DFT results

crystal  symmetry  functional  result
SrPbHf₂O₆  Imm2, no. 44  r2SCAN  m*_DOS (electrons) 0.93 m0; effective DOS N_c (T = 300 K) 2.3e+19 per cm³; spacing of the two lowest CBs 0.51 eV; m_h 2.3 m0; m_dh* 4.1 m0; effective density of states at the valence band edge at 300 K 2.1e+20 per cm³
FeBO3  P21/c  r2SCAN+U  m*_DOS (electrons) 20 m0; effective DOS N_c (T = 300 K) 2.3e+21 per cm³; ΔE to next CB (same spin) 0.00 eV; m_h 4.6 m0; m_dh* 9.7 m0; effective density of states at the valence band edge at 300 K 7.6e+20 per cm³
Li₄TeS  P4/mmm, no. 123  r2SCAN  m*_DOS (electrons) 0.50 m0; effective DOS N_c (T = 300 K) 8.9e+18 per cm³; spacing of the two lowest CBs 0.40 eV; m_h 0.76 m0; m_dh* 5.1 m0; effective density of states at the valence band edge at 300 K 2.9e+20 per cm³
Li₂CeNpS₄  P2/m, no. 10  r2SCAN  m*_DOS (electrons) 0.95 m0; effective DOS N_c (T = 300 K) 2.3e+19 per cm³; ΔE to next CB (same spin) 0.04 eV; m_dh* 16 m0; effective density of states at the valence band edge at 300 K 1.5e+21 per cm³; splitting between the top valence band and the next same-spin band 0.19 eV
Ac₂H₂TeS  P3̄m1, no. 164  r2SCAN  m*_DOS (electrons) 0.36 m0; effective DOS N_c (T = 300 K) 5.5e+18 per cm³; spacing of the two lowest CBs 0.55 eV; m_h 2.2 m0; m_dh* 4.0 m0; effective density of states at the valence band edge at 300 K 2e+20 per cm³
Ca₄FeN₄  Ibca, no. 73  r2SCAN  m*_DOS (electrons) 8.9 m0; effective DOS N_c (T = 300 K) 6.7e+20 per cm³; ΔE to next CB (same spin) 0.00 eV; m_h 1.9 m0; m_dh* 2.3 m0; effective density of states at the valence band edge at 300 K 8.7e+19 per cm³
CuGa5S8  P-42m  r2SCAN  m*_DOS (electrons) 0.24 m0; effective DOS N_c (T = 300 K) 3e+18 per cm³; spacing of the two lowest CBs 0.56 eV; m_h 1.9 m0; m_dh* 5.7 m0; effective density of states at the valence band edge at 300 K 3.4e+20 per cm³
ZnMnSi2O6  C2/c  r2SCAN+U  m*_DOS (electrons) 0.46 m0; effective DOS N_c (T = 300 K) 7.9e+18 per cm³; ΔE to next CB (same spin) 1.52 eV; m_h 20 m0; m_dh* 12 m0; effective density of states at the valence band edge at 300 K 1.1e+21 per cm³
CoTcO₄Br  P1̄, no. 2  r2SCAN+U+rVV10  m*_DOS (electrons) 14 m0; effective DOS N_c (T = 300 K) 1.3e+21 per cm³; ΔE to next CB (same spin) 0.00 eV; m_h 6.9 m0; m_dh* 8.3 m0; effective density of states at the valence band edge at 300 K 6e+20 per cm³
SrCrAsO6  P312  r2SCAN+U  m*_DOS (electrons) 4.6 m0; effective DOS N_c (T = 300 K) 2.5e+20 per cm³; ΔE to next CB (same spin) 0.25 eV; separation between the spin-up and spin-down conduction band minima 1.08 eV; m_h 2.2 m0; m_dh* 2.1 m0
Rb₂KNpF₈  I4̄m2, no. 119  r2SCAN  m*_DOS (electrons) 21 m0; effective DOS N_c (T = 300 K) 2.4e+21 per cm³; ΔE to next CB (same spin) 0.34 eV; separation between the spin-up and spin-down conduction band minima 1.31 eV; m_dh* 32 m0; effective density of states at the valence band edge at 300 K 4.5e+21 per cm³
cubic praseodymium aluminate  -  r2SCAN  m*_DOS (electrons) 0.66 m0; effective DOS N_c (T = 300 K) 1.3e+19 per cm³; spacing of the two lowest CBs 0.00 eV; m_h 1.5 m0; m_dh* 3.0 m0; effective density of states at the valence band edge at 300 K 1.3e+20 per cm³
C₁₂H₁₈CdN₂O₆  C2/c, no. 15  r2SCAN+rVV10  m*_DOS (electrons) 12 m0; effective DOS N_c (T = 300 K) 1.1e+21 per cm³; spacing of the two lowest CBs 0.03 eV; m_dh* 24 m0; effective density of states at the valence band edge at 300 K 2.9e+21 per cm³; E(VB) − E(VB−1) 0.00 eV
M-Nb2O5  I4/mmm  r2SCAN  m*_DOS (electrons) 0.58 m0; effective DOS N_c (T = 300 K) 1.1e+19 per cm³; spacing of the two lowest CBs 0.30 eV; m_h 13 m0; m_dh* 9.3 m0; effective density of states at the valence band edge at 300 K 7.1e+20 per cm³
CsMgSb  P4/nmm, no. 129  r2SCAN+rVV10  m*_DOS (electrons) 0.39 m0; effective DOS N_c (T = 300 K) 6.2e+18 per cm³; spacing of the two lowest CBs 0.68 eV; m_h 0.62 m0; m_dh* 1.6 m0; effective density of states at the valence band edge at 300 K 5.2e+19 per cm³
Tl3Nd2DySe6  C2/m  r2SCAN+rVV10  m*_DOS (electrons) 2.7 m0; effective DOS N_c (T = 300 K) 1.1e+20 per cm³; spacing of the two lowest CBs 0.17 eV; m_h 0.28 m0; m_dh* 0.29 m0; effective density of states at the valence band edge at 300 K 4e+18 per cm³